When Cu₂MgSiTe₄ (I4̄2m) (temperature: 300) is calculated with HSE, the largest principal value of the lattice thermal conductivity tensor at 300 K (HSE06, phonon BTE) is 5.79 W m⁻¹ K⁻¹, the HSE06-BTE average κ_lat at 300 K with no isotope scattering is 5.57 W m⁻¹ K⁻¹, the fraction of the scattering of heat-carrying phonons arising from four-phonon (4ph) processes in an HSE06 Boltzmann transport calculation at 300 K is 17.2 %, the Λ50 at 300 K (phonon BTE, HSE06) is 115.5 nm, the κ_lat (a axis, 300 K, HSE06 BTE) is 5.79 W m⁻¹ K⁻¹ and the b-axis lattice thermal conductivity at 300 K (HSE06, phonon BTE) is 5.79 W m⁻¹ K⁻¹.
When FeSi-type RuGe is calculated with HSE, the largest principal value of the lattice thermal conductivity tensor at 300 K (HSE06, phonon BTE) is 11.66 W m⁻¹ K⁻¹ and the fraction of bulk lattice thermal conductivity retained at a grain size of 50 nm at 300 K (HSE06) is 52.9 %.
When AgBTe₂ (I4̄2d) is calculated with HSE, the largest principal value of the lattice thermal conductivity tensor at 300 K (HSE06, phonon BTE) is 1.71 W m⁻¹ K⁻¹.
We ran HSE on TlTiSbO₆ (P312) (temperature: 300) and found that its largest principal value of the lattice thermal conductivity tensor at 300 K (HSE06, phonon BTE) is 5.80 W m⁻¹ K⁻¹, its HSE06-BTE average κ_lat at 300 K with no isotope scattering is 5.53 W m⁻¹ K⁻¹, its fraction of the scattering of heat-carrying phonons arising from four-phonon (4ph) processes in an HSE06 Boltzmann transport calculation at 300 K is 5.5 %, its Λ50 at 300 K (phonon BTE, HSE06) is 29.0 nm, its κ_lat (a axis, 300 K, HSE06 BTE) is 5.80 W m⁻¹ K⁻¹ and its b-axis lattice thermal conductivity at 300 K (HSE06, phonon BTE) is 5.80 W m⁻¹ K⁻¹.
We ran HSE on LuTiTaO₆ (P2₁/c) and found that its largest principal value of the lattice thermal conductivity tensor at 300 K (HSE06, phonon BTE) is 3.99 W m⁻¹ K⁻¹.
We ran HSE on MgZn4O5 (P3m1) and found that its largest principal value of the lattice thermal conductivity tensor at 300 K (HSE06, phonon BTE) is 40.85 W m⁻¹ K⁻¹.
We ran HSE06+D3 on Ge₂SiSb₃ (C2/m) (temperature: 300) and found that its largest principal value of the lattice thermal conductivity tensor at 300 K (HSE06, phonon BTE) is 12.49 W m⁻¹ K⁻¹, its HSE06-BTE average κ_lat at 300 K with no isotope scattering is 7.76 W m⁻¹ K⁻¹, its fraction of the scattering of heat-carrying phonons arising from four-phonon (4ph) processes in an HSE06 Boltzmann transport calculation at 300 K is 7.0 %, its Λ50 at 300 K (phonon BTE, HSE06) is 60.3 nm, its κ_lat (a axis, 300 K, HSE06 BTE) is 4.50 W m⁻¹ K⁻¹ and its b-axis lattice thermal conductivity at 300 K (HSE06, phonon BTE) is 12.49 W m⁻¹ K⁻¹.
We ran HSE on Cd4BeS5 (I-4) and found that its largest principal value of the lattice thermal conductivity tensor at 300 K (HSE06, phonon BTE) is 7.04 W m⁻¹ K⁻¹.
We ran HSE on ZnAl10O16 (R3m) and found that its largest principal value of the lattice thermal conductivity tensor at 300 K (HSE06, phonon BTE) is 21.64 W m⁻¹ K⁻¹ and its κL enhancement of the isotopically pure crystal over natural abundance at 300 K in HSE06 is 2.56 %.
We ran HSE on Zn₄Ta₂O₉ (P3̄c1) (temperature: 300) and found that its largest principal value of the lattice thermal conductivity tensor at 300 K (HSE06, phonon BTE) is 2.95 W m⁻¹ K⁻¹, its HSE06-BTE average κ_lat at 300 K with no isotope scattering is 2.81 W m⁻¹ K⁻¹, its fraction of the scattering of heat-carrying phonons arising from four-phonon (4ph) processes in an HSE06 Boltzmann transport calculation at 300 K is 16.1 %, its Λ50 at 300 K (phonon BTE, HSE06) is 19.8 nm, its κ_lat (a axis, 300 K, HSE06 BTE) is 2.68 W m⁻¹ K⁻¹ and its b-axis lattice thermal conductivity at 300 K (HSE06, phonon BTE) is 2.68 W m⁻¹ K⁻¹.
We ran HSE on AgAlTe2 (I-42d) and found that its largest principal value of the lattice thermal conductivity tensor at 300 K (HSE06, phonon BTE) is 2.04 W m⁻¹ K⁻¹.
When MgSb₄O₉ (P2/c) is calculated with HSE, the largest principal value of the lattice thermal conductivity tensor at 300 K (HSE06, phonon BTE) is 6.75 W m⁻¹ K⁻¹.
We ran HSE on Hg₂Sn₂Sb₃P (C2) (temperature: 300) (remark: without scattering by electrons, k-mesh untested; metallic, and in good metals electrons carry most of the heat; the lattice part leaves out scattering by electrons, so may be too high) and found that its largest principal value of the lattice thermal conductivity tensor at 300 K (HSE06, phonon BTE) is 1.40 W m⁻¹ K⁻¹, its HSE06-BTE average κ_lat at 300 K with no isotope scattering is 1.34 W m⁻¹ K⁻¹, its κ_lat (a axis, 300 K, HSE06 BTE) is 1.40 W m⁻¹ K⁻¹, its b-axis lattice thermal conductivity at 300 K (HSE06, phonon BTE) is 1.24 W m⁻¹ K⁻¹ and its HSE06 lattice thermal conductivity κ_lat in the c direction at 300 K from the phonon Boltzmann equation is 1.36 W m⁻¹ K⁻¹.
We ran HSE on YGaN2 (Pmc21) and found that its largest principal value of the lattice thermal conductivity tensor at 300 K (HSE06, phonon BTE) is 20.90 W m⁻¹ K⁻¹ and its κL enhancement of the isotopically pure crystal over natural abundance at 300 K in HSE06 is 0.86 %.
When lead-tin yellow type I (Pb₂SnO₄) (P4₂/mbc) (temperature: 300) is calculated with HSE, the largest principal value of the lattice thermal conductivity tensor at 300 K (HSE06, phonon BTE) is 5.93 W m⁻¹ K⁻¹, the HSE06-BTE average κ_lat at 300 K with no isotope scattering is 4.03 W m⁻¹ K⁻¹, the fraction of the scattering of heat-carrying phonons arising from four-phonon (4ph) processes in an HSE06 Boltzmann transport calculation at 300 K is 12.4 %, the Λ50 at 300 K (phonon BTE, HSE06) is 63.3 nm, the κ_lat (a axis, 300 K, HSE06 BTE) is 3.03 W m⁻¹ K⁻¹ and the b-axis lattice thermal conductivity at 300 K (HSE06, phonon BTE) is 3.03 W m⁻¹ K⁻¹.
We ran HSE on Mg₅SeS₄ (I4/mmm) and found that its largest principal value of the lattice thermal conductivity tensor at 300 K (HSE06, phonon BTE) is 7.81 W m⁻¹ K⁻¹.